{"formula": "RbSO3F", "sg": "Pnma", "xc": "r²SCAN shifted to the HSE06 gap", "direct optical absorption onset E_onset at 1 μm⁻¹ [eV]": 8.73, "calculated onset–gap separation (E_onset − E_gap) [eV]": 1.38, "direct optical absorption onset E_onset at 10 μm⁻¹ [eV]": 9.81, "direct contribution to the absorption coefficient at 589 nm [per μm]": 0.00, "ideal PCE at 0.5 μm absorber thickness (direct transitions only) [%]": 0.0}
{"formula": "RbLuSe2", "sg": "R-3m", "xc": "r²SCAN+rVV10", "modulus of rigidity (G) [GPa]": 27.8, "modulus of elasticity in tension [GPa]": 68.8, "ν": 0.24, "calculated density [g/cm³]": 6.02, "incompressibility K [GPa]": 43.7, "universal elastic anisotropy index": 0.68}
{"formula": "Ni6ScAs4", "sg": "P-6m2", "xc": "DFT (r2SCAN)", "cell volume per atom [Å³/atom]": 13}
{"formula": "La4Ir2Ag", "sg": "R-3m", "xc": "r²SCAN+rVV10", "5d-projected local density of states at the Fermi level per eV per lanthanum atom": 0.78, "4f-projected local density of states at the Fermi level per eV per lanthanum atom": 0.068, "5d-projected local density of states at the Fermi level per eV per iridium atom": 0.12, "4d-projected local density of states at the Fermi level per eV per silver atom": 0.021}
{"formula": "NaCeScCl6", "sg": "C2/c", "xc": "r²SCAN+U", "cell volume per atom [Å³/atom]": 28}
{"formula": "TmTb2Na3S6", "sg": "C2/m", "xc": "DFT (r2SCAN)", "energy spacing of the two uppermost valence bands [eV]": 0.00}
{"formula": "Ba2MgFeO6", "sg": "Fm-3m", "xc": "r²SCAN+U", "elastic constant C11 [GPa]": 198, "elastic constant C12 [GPa]": 90.4, "elastic constant C44 [GPa]": 82.1}
{"formula": "MnMoNb2", "sg": "Fm-3m", "xc": "DFT (r2SCAN)", "plasma energy [eV]": 5.74, "rms Fermi velocity ⟨v_F²⟩^(1/2) [×10⁵ m/s]": 7.13, "resistivity–mean free path product (ρλ) [×10⁻¹⁶ Ω m²]": 11.2, "spin polarisation of the current [%]": -51}
{"formula": "TaFeO4", "sg": "Cmmm", "xc": "hybrid DFT (HSE06)", "largest unsigned sphere-projected magnetic moment among iron sites [Bohr magnetons]": 4.08, "largest unsigned sphere-projected magnetic moment among oxygen sites [Bohr magnetons]": 0.18, "measured": "TaFeO4 (P42/mnm): ordered moment = 2.96 μB (for Fe, 77 K)"}
{"formula": "C20H13I", "sg": "R-3", "xc": "r²SCAN+rVV10", "C 2p orbital occupancy per atom": 3.1, "H 1s orbital occupancy per atom": 0.7, "occupied H 1s band center relative to the valence band maximum [eV]": -5.61, "I 5p orbital occupancy per atom": 5.0, "occupied I 5p band center relative to the valence band maximum [eV]": -1.39}
{"formula": "V2PaBa3O9", "sg": "Cm", "xc": "r²SCAN+U shifted to the HSE06 gap", "long-wavelength limit of the optical refractive index n∞": 2.33, "high-frequency dielectric constant": 5.43, "n(589 nm)": 3.53, "birefringence Δn at long wavelengths": 0.079, "birefringence (λ = 589 nm)": 1.088, "direct optical absorption onset E_onset at 1 μm⁻¹ [eV]": 2.10}
{"formula": "Al4Sc5Y", "sg": "P4/mmm", "xc": "DFT (r2SCAN)", "imaginary part of the interband dielectric function at 3 eV": 11, "imaginary part of the interband dielectric function at 5 eV": 5.4}